When a Cl atom (bonded to Zn of the surface) of reacted SiH2Cl2 (split into ClH2Si (on O) and Cl (on Zn)) on hydroxylated wz-ZnO(0001) (5.6 μ-OH nm⁻²) (adsorbate coverage of 0.92 per nm²) is calculated with r²SCAN ΔSCF on r²SCAN+rVV10 geometries (remark: not checked against measurements; the slab has an unscreened polarization field; other products may be lower), the Cl 2p3/2 core-electron binding energy shift (ΔCEBE) relative to Cl bound to Si in an isolated SiH₂Cl₂ molecule is -4.93 eV, the Cl 2p3/2 binding-energy shift excluding final-state relaxation, relative to Cl bound to Si in gaseous SiH₂Cl₂ is -2.93 eV and the final-state effect on the Cl 2p3/2 core-electron binding energy shift from Cl bonded to Si in gaseous SiH₂Cl₂ is -2.00 eV.
We ran rev-vdW-DF2 on a single Pd adatom on bare TiN(111), ending in Ti (remark: the program warned about an electronic state) and found that its minimum adatom–Ti distance in the ground-state adsorption geometry is 2.55 Å, its height above the topmost atom of the clean surface at the most stable adsorption site is 1.92 Å, its Bader charge in the most favourable adsorption site is -0.97 e and its adatom local spin magnetic moment, magnitude, by Hirshfeld analysis at the energetically most favorable site is 0.07 Bohr magnetons.
When the reaction O-Sn(NMe2)3* + H2S → O-Sn(NMe2)2(SH)* + HNMe2 (co-reactant's ligand exchange; following O-H* + Sn(NMe2)4 → O-Sn(NMe2)3* + HNMe2; the grafted Sn is bonded to one O of the surface) on (101)-oriented alpha-cristobalite SiO₂ with a silanol number of 4.9 OH/nm2 (all single silanols) (lateral cell size 1.63 nm²) is calculated with HSE06-D3(BJ)//r²SCAN+rVV10 with a CCSD(T) cluster correction (remark: not checked against measurements), the pre-reaction adsorption energy (negative = energetically favorable) is -0.56 eV, the reaction energy after byproduct desorption, relative to the separated reactants is -0.60 eV, the E(adsorbed products before desorption) − E(separated reactants) is -0.62 eV and the desorption energy of the gas-phase product is 0.02 eV.
When a surface Mo atom (bonded to 10 Mo, and to Si of the adsorbate; 0.1 Å above the adsorbate-free surface's top heavy atom) beside reacted SiI4 (split into Si (on Mo) and 4 × I (on Mo)) on clean Mo(110) surface (adsorbate coverage of 0.89 per nm²) is calculated with r²SCAN+rVV10 (remark: other products may be lower), the shortest Mo–Mo bond length is 2.70 Å, the maximum Mo–Mo bond length is 3.23 Å and the d(Mo–Si_ads) is 2.62 Å.
We ran DD-r²SCAN on a pair made of substitutional Ta on the Zr site and substitutional N on the O site (Ta_{Zr}–N_{O}) in baddeleyite (zirconium oxide) (lowest-energy configuration for each charge state) (remark: the pair may not be bound; not checked against measurements) and found that its relaxation volume of the defect with charge +3, electron chemical potential at the VBM is -1.3 Å3 and its trace of the relaxation volume tensor for q = +3, EF at the CBM is -0.4 Å3.
When a free-standing (110) film of 10 cation layers cut from rock salt (Fm-3m) GaN (2×2 cell, with 5 H2O taken up on each face per 50 Å² cell) is calculated with PBEsol on r²SCAN+rVV10 geometries (remark: not checked against measurements), the E_rel (refs. bulk P63mc WZ and free H₂O, 0 K) is 523.9 meV per cation and the relative energy of the parent bulk structure with respect to wurtzite (P63mc) is 873.2 meV per cation.
When the cleavage of adsorbed SiHCl₃ to adsorbed SiHCl₂ plus adsorbed Cl on Ru/Si-terminated CsCl-type RuSi(110) precovered to 3.1 PF₃ per nm² (lateral cell area: 0.97 nm²) is calculated with optB88-vdW//rev-vdW-DF2 (remark: not checked against measurements), the reaction energy with each species adsorbed separately is -0.55 eV.
We ran r²SCAN+rVV10//rev-vdW-DF2 on SiH₂Cl₂(ads) → SiHCl₂(ads) + H(ads) on NbSi₂(101̄2) (Si termination, Si precoverage 13.7 nm⁻²) (lateral cell area: 1.53 nm²) (remark: the same calculation in rev-vdW-DF2 missed its lab check on clean surfaces' barriers; the layer has a lower arrangement that the search missed; the surface itself rearranges) and found that its intrinsic activation energy of the surface step, from the adsorbed reactant is 0.62 eV and its apparent activation energy relative to the gas-phase reactant is 0.19 eV.
We ran DFT (r2SCAN) on F-43m ZnSe with [P_Se] = 1.4×10²¹ cm⁻³ (6.25% of Se sites) (neutral dopants in a periodic supercell, undoped r2SCAN lattice parameters, without SOC) (remark: the same calculation in HSE06 missed its lab check) and found that its optical band gap widening is 0.344 eV, its hole optical mass is 0.702 m_e and its unscreened free-carrier plasma energy is 1.64 eV.
When gallium(III) antimonide (F4̄3m) (biaxial tension, εxx = εyy, σzz = 0, z ⊥ (111)) is calculated with DFT (PBEsol) (remark: not checked against measurements), the theoretical biaxial strength at the first true-stress peak is 9.15 GPa and the engineering strain at the ideal biaxial strength is 20 %.
When an isolated Nb adatom on the bare MgO(100) surface is calculated with DFT (PBEsol) (remark: the same calculation in r2SCAN+rVV10 missed its lab check on metal adatoms), the adsorption energy relative to the free atom (negative = bound) is -1.735 eV.
We ran rev-vdW-DF2 on the reaction Co(acac)3* → Co(CH3C(O)CHC(CH2)O)(acac)2* + H* on Si-terminated CoSi2(111) precovered with 6.1 H per nm² (1.49 nm² cell, acac: acetylacetonate) and found that its dTS(C-H), breaking bond is 1.53 Å, its imaginary frequency of the transition state (magnitude, rigid slab) is 1052 cm-1, its net charge on the adsorbate at the saddle point (Bader partitioning) is -1.34 e and its zero-point energy contribution to the forward activation barrier is -0.24 eV.
When an extra Co atom in amorphous TeO2 (charge +3, mean over cells' lowest sites) is calculated with DFT (r2SCAN) (remark: this method missed its lab check; a learned potential made the glass), the shortest interatomic distance from Co is 1.81 Å.
When a single Al adatom on Al(111) with Ga in a quarter of its top layer is calculated with transition-state theory on RPBE with r²SCAN+rVV10's prefactor (remark: not checked against measurements; the added element's arrangement is assumed; only a scale, as the barrier is under 3 kT), the site-to-site jump frequency per path along the easiest direction at 250 °C is 2.3e+11 s⁻¹ and the site-to-site jump frequency per path along the easiest direction at 400 °C is 4.1e+11 s⁻¹.
When an ordered monolayer of the alcohol C4H10O (R-OH → RO* + ½ H2, R = butyl) on bare Ir(111) surface (molecular coverage 5.24 nm⁻², 1 per periodic cell) is calculated with r²SCAN+rVV10 on rev-vdW-DF2 geometries (remark: this kind of calculation missed its lab check; such changes were mostly too negative), the Φ_coated − Φ_uncoated is -1.26 eV.
We ran r²SCAN molecular dynamics on the recoil ejection of H from the surface of copper (111) (clean starting surface, added hydrogen coverage 1.5 nm⁻²) (outermost H atom with 3 H-Cu bonds to the surface, 2.719 eV recoil along the outward surface normal, 0.66 nm² cell, 0 K, single trajectory) and found that its elevation of H relative to its starting height at an elapsed time of 2.43 fs is 0.54 Å, its elevation of H relative to its starting height at an elapsed time of 5.37 fs is 1.06 Å, its elevation of H relative to its starting height at an elapsed time of 9.68 fs is 1.58 Å and its elevation of H relative to its starting height at an elapsed time of 15.17 fs is 2.01 Å.
We ran HSE06 on r²SCAN+rVV10 geometries on a bilayer of PtSSe (S-Pt-Se from the bottom) in AbC AbC stacking (anion positions in capital letters, lowest atomic plane first) (remark: not checked against measurements) and found that its calculated electronic band gap is 1.3 eV.
We ran harmonic transition-state theory on rev-vdW-DF2 on the reaction Ru(cymene)(tmm)* → Ru(cymene)* + tmm* on Ru(0001) precovered with 7.5 CO per nm² (1.59 nm² cell, cymene: p-cymene, tmm: trimethylenemethane) (remark: this method missed its lab check on clean surfaces' barriers; the path may rise further; any barrier to entering the layer is left out; only an estimate, as no saddle converged; may be too fast, as any rise to the separated fragments isn't counted) and found that its log10(sr) at 300 °C, with sr the reactive sticking coefficient without blocking by the layer is 0.0.
When aqueous [Au(HSO4)(H2O)] (linear, singlet, ligand bound by 1 sulfuryl O, protonated at sulfuryl O; ligand, in any protonation state: sulfate) is calculated with B3LYP-D4/C-PCM with no outer waters, the highest harmonic frequency is 3772 cm-1.
When HBr on Pt(111) precovered with 0.25 ML O in fcc sites, (2×2) cell (not dissociated, surface concentration 0.94E14 cm-2) is calculated with RPBE (remark: not checked against measurements; at best metastable, as a reacted form is lower in r2SCAN+rVV10), the binding energy to the surface (negative if bound) is -0.04 eV.
We ran binary-encounter-Bethe (BEB) theory on G0W0 levels//ωB97X-D3(BJ) on gaseous CoO(OH) (name: hydroxooxocobalt) (remark: not checked against measurements) and found that its peak electron-impact TICS is 7.24 Å² and its peak position of the electron-impact ionization cross section is 104 eV.
When an ordered monolayer of the sulfonic acid C6H6O3S (R-SO3H → RSO3* + H*, R = phenyl, H* on a surface anion) on uncoated AlN(101̄0) substrate (molecular coverage 3.24 nm⁻², 1 per periodic cell) is calculated with optB88-vdW on rev-vdW-DF2 geometries (remark: this kind of calculation missed its lab check; such changes were mostly too negative), the coating-induced vacuum level shift without band bending is -1.57 eV.
When F⁻-induced Si-Ge bond rupture with NH₄⁺ present in the SiH₂(GeH₃)-GeH₃ cluster model of SiGe in aqueous media (explicit solvation by 3 extra waters, 1 molar etchant in preassociated form, associative channel, distinct from the lowest channel identified) is calculated with LC-ωPBE-D3(BJ)/SMD//B3LYP-D4 (remark: this method missed its lab check; rough, as a constrained structure stands in for a saddle; ωB97M-V's barriers for Ge and SiGe are far above those from measured etch rates), the overall free-energy barrier ΔG‡ (25 °C, largest climb from the reactants or any earlier minimum) is 113.8 kJ/mol.
When the reaction SnH3* + H* → SnH2* + H2(g) (elimination from an adsorbed fragment; the group's H leaves with the other site's H) at two bonded surface atoms (Ge-SnH3 and Ge-H) on otherwise H-covered Si(110) (1.25 nm² cell) is calculated with transition-state theory on HSE06-D3(BJ)//r²SCAN+rVV10 (remark: not checked against measurements), the log₁₀[k(400 °C)/s⁻¹] for the barrier-crossing step is 1.5, the log₁₀[k(600 °C)/s⁻¹] for the barrier-crossing step is 4.2, the log₁₀[k(800 °C)/s⁻¹] for the barrier-crossing step is 5.9 and the log₁₀[k(1000 °C)/s⁻¹] for the barrier-crossing step is 7.0.